First-principles data

Q: What does PBEsol give for ScIn2GaO6 in R3?
A: The formation energy from the elements is -2.16 eV atom⁻¹.

Q: What does LAK give for AgAu3Se2 in R-3m (remark: doubtful: it includes the strain energy of another functional's geometry)?
A: The formation energy from the elements is 0.14 eV atom⁻¹.

Task: estimate the PET-OMat-S (machine-learned potential) result for Al3NPAs in P3m1.
Answer: formation energy from the elements -0.51 eV atom⁻¹

Task: estimate the rSCAN result for Mg6SnP in Amm2 (remark: doubtful: it includes the strain energy of another functional's geometry).
Answer: formation energy from the elements -0.11 eV atom⁻¹

Task: estimate the PBE result for PdNi3Si4 in Pm.
Answer: formation energy from the elements -0.49 eV atom⁻¹

Q: What does r2SCAN give for BaPbZr2O6 in P4/mmm?
A: The formation energy from the elements is -3.13 eV atom⁻¹.

Q: What does PBE+U give for EuGa2Te4 in Cccm?
A: The formation energy from the elements is -0.97 eV atom⁻¹.

Q: What does PET-MAD-S 1.6 (machine-learned potential) give for RbGaCuN2 in P-4m2?
A: The formation energy from the elements is 0.14 eV atom⁻¹.

Task: estimate the MACE-MPA-0 (machine-learned potential) result for VAg3 in Pm-3m.
Answer: formation energy from the elements 0.37 eV atom⁻¹

Q: What does PBEsol give for CdSO3 (cadmium sulfite) in P21/m?
A: The formation energy from the elements is -1.23 eV atom⁻¹.

Task: estimate the PBE+D3(BJ) result for ordered MoS0.5Se1.5 in P-6m2.
Answer: formation energy from the elements -0.75 eV atom⁻¹

Q: What does WC give for In3PAs2 in C2 (ordering with C2 symmetry, 56% of pairs unlike) (remark: doubtful: it includes the strain energy of another functional's geometry)?
A: The formation energy from the elements is -0.20 eV atom⁻¹.

Task: estimate the PBE result for CaBaHf2O6 in P4/mmm.
Answer: formation energy from the elements -3.32 eV atom⁻¹

Task: estimate the PBE result for ordered Sc0.5In0.5N in C2/m (remark: doubtful: it includes the strain energy of another functional's geometry).
Answer: formation energy from the elements -0.76 eV atom⁻¹

Task: estimate the PET-MAD-S 1.6 (machine-learned potential) result for ordered Na0.5Li0.5Br in P4/mmm.
Answer: formation energy from the elements -1.85 eV atom⁻¹

Task: estimate the PET-OMAD-S (machine-learned potential) result for TlAlSb2 in P-4m2.
Answer: formation energy from the elements 0.04 eV atom⁻¹

Task: estimate the PBE result for ordered MgSe0.4Te0.6 in C2/m.
Answer: formation energy from the elements -0.96 eV atom⁻¹

Q: What does PET-OMat-S (machine-learned potential) give for InGaAl2N4 in Pm?
A: The formation energy from the elements is -0.80 eV atom⁻¹.

Task: estimate the revPBE result for FeCo2Ni in P-6m2 (remark: doubtful: it includes the strain energy of another functional's geometry).
Answer: formation energy from the elements 0.07 eV atom⁻¹

Task: estimate the PBE+U result for Ni3SnO6 in R3.
Answer: formation energy from the elements -1.32 eV atom⁻¹

Q: What does SevenNet-l3i5 (machine-learned potential) give for YGa2AlN4 in R3m?
A: The formation energy from the elements is -0.61 eV atom⁻¹.

Q: What does revPBE give for h-tungsten(VI) oxide in P6/mmm (remark: doubtful: it includes the strain energy of another functional's geometry)?
A: The formation energy from the elements is -2.02 eV atom⁻¹.
In the lab, WO3 (P21/c) shows a formation enthalpy of -200.84 kcal/mol (298 K).

Task: estimate the PBEsol result for Hf3InN4 in Pm-3m.
Answer: formation energy from the elements -1.31 eV atom⁻¹

Q: What does PBE give for ordered Sn0.5Si0.5O2 in R-3m (remark: doubtful)?
A: The formation energy from the elements is -1.99 eV atom⁻¹.

Q: What does rev-vdW-DF2 give for Cd3ZnSSe3 in R3m?
A: The formation energy from the elements is -0.65 eV atom⁻¹.

Task: estimate the r2SCAN result for MoPtS4 in P2/m (remark: doubtful: it includes the strain energy of another functional's geometry).
Answer: formation energy from the elements -0.41 eV atom⁻¹

Task: estimate the MACE-MPA-0 (machine-learned potential) result for ordered InAs0.5Sb0.5 in P3m1.
Answer: formation energy from the elements -0.17 eV atom⁻¹

Q: What does PBEsol give for berlinite (aluminium phosphate) in P3121?
A: The formation energy from the elements is -2.73 eV atom⁻¹.
As measured, it has a formation enthalpy of -1733.4 kJ/mol (berlinite, 298.15 K).

Q: What does MACE-MPA-0 (machine-learned potential) give for TaWNbAsP2 in Cm?
A: The formation energy from the elements is -0.61 eV atom⁻¹.

Q: What does PET-MAD-S 1.6 (machine-learned potential) give for Cu3BrI2 in Cm (ordered, space group Cm)?
A: The formation energy from the elements is -0.34 eV atom⁻¹.

Q: What does r2SCAN give for W2Ta2STe7 in Cm (remark: doubtful: it includes the strain energy of another functional's geometry)?
A: The formation energy from the elements is -0.30 eV atom⁻¹.

Q: What does vdW-DF-C09 give for a nanosheet of SrBi2Te4?
A: The formation energy from the elements is -0.61 eV atom⁻¹.